DFT results

With r2SCAN, we obtain for Hg11 Na1 O18 Ru1 Zn5 (P1) an average volume per atom of 15.8 Å³ per atom.